Compound & Case & Method & Remark & Result \\
\hline
anatase TiO2 with 1 In for Ti and 1 Ta for Ti in 16 formula units & lowest arrangement found, stress-free, space group Pm & GGA-PBEsol & not checked against measurements & lowest zone-center optical phonon (48-atom cell, no LO-TO splitting) 53 cm-1; highest zone-center optical phonon (48-atom cell, no LO-TO splitting) 871 cm-1 \\
Lu/Ta co-substituted anatase TiO$_{2}$ with 1 Lu and 1 Ta on the Ti sublattice per 16 f.u. & configuration: lowest-energy found, stress: none, space group: Pm & GGA-PBEsol & not checked against measurements & lowest zone-center optical phonon (48-atom cell, no LO-TO splitting) 39 cm-1; highest zone-center optical phonon (48-atom cell, no LO-TO splitting) 890 cm-1 \\
perovskite-type SrTiO$_{3}$/SrSnO$_{3}$ superlattice with (110) interfaces & layer thicknesses of 1 and 1 cation planes, stress-free P21 structure & GGA-PBEsol & not checked against measurements & lowest zone-center optical phonon (40-atom cell, no LO-TO splitting) 67 cm-1; highest zone-center optical phonon (40-atom cell, no LO-TO splitting) 780 cm-1 \\
perovskite CaTiO3 with 1 Mg for Ti and 2 Nb for Ti in 8 formula units & lowest arrangement found, stress-free, space group P1 & GGA-PBEsol & not checked against measurements & lowest zone-center optical phonon (40-atom cell, no LO-TO splitting) 64 cm-1; highest zone-center optical phonon (40-atom cell, no LO-TO splitting) 806 cm-1 \\
Zr-site-substituted SrZrO$_{3}$ in the perovskite structure (1 Ce per 8 f.u.) & SG P$\bar{1}$, σ$_{ij}$ = 0 & GGA-PBEsol & not checked against measurements & lowest zone-center optical phonon (40-atom cell, no LO-TO splitting) 64 cm-1; highest zone-center optical phonon (40-atom cell, no LO-TO splitting) 762 cm-1 \\
a (101) superlattice of rutile TiO2 and ZrO2 & 1 and 3 cation planes in turn, stress-free, space group Pc & GGA-PBEsol & not checked against measurements & lowest zone-center optical phonon (48-atom cell, no LO-TO splitting) 85 cm-1; highest zone-center optical phonon (48-atom cell, no LO-TO splitting) 779 cm-1 \\
Zr-site-substituted BaZrO$_{3}$ in the perovskite structure (1 C per 8 f.u.) & zero stress, space group Cm & GGA-PBEsol & not checked against measurements & lowest zone-center optical phonon (40-atom cell, no LO-TO splitting) 31 cm-1; highest zone-center optical phonon (40-atom cell, no LO-TO splitting) 1372 cm-1 \\
Ca-site-substituted CaTiO$_{3}$ in the perovskite structure (1 Pb per 8 f.u.) & stress-free cell, symmetry Pm & GGA-PBEsol & not checked against measurements & lowest zone-center optical phonon (40-atom cell, no LO-TO splitting) 65 cm-1; highest zone-center optical phonon (40-atom cell, no LO-TO splitting) 798 cm-1 \\
In-substituted rutile TiO$_{2}$ (24-f.u. supercell, 2 In_Ti, 1 oxygen vacancy) & relaxed to zero stress, lowest-energy configuration sampled, SG P1 & GGA-PBEsol & not checked against measurements; the rutile cell can't hold a distortion that may lower it & lowest zone-center optical phonon (71-atom cell, no LO-TO splitting) 29 cm-1; highest zone-center optical phonon (71-atom cell, no LO-TO splitting) 843 cm-1 \\
rutile TiO$_{2}$ supercell of 16 formula units containing 1 titanium vacancy and 4 P substituting for Ti & relaxed to zero stress, lowest-energy configuration sampled, SG P1 & GGA-PBEsol & not checked against measurements; the rutile cell can't hold a distortion that may lower it & lowest zone-center optical phonon (47-atom cell, no LO-TO splitting) 78 cm-1; highest zone-center optical phonon (47-atom cell, no LO-TO splitting) 1114 cm-1 \\
Sr$_{4}$Ti$_{3}$O$_{10}$:La,Na (RP structure, 2 La_Sr and 2 Na_Sr per 2 f.u.) & lowest arrangement found, stress-free, space group Pc & GGA-PBEsol & not checked against measurements; the Ruddlesden-Popper cell can't hold tilts that may lower it; its symmetry isn't settled & lowest zone-center optical phonon (34-atom cell, no LO-TO splitting) 21 cm-1; highest zone-center optical phonon (34-atom cell, no LO-TO splitting) 829 cm-1 \\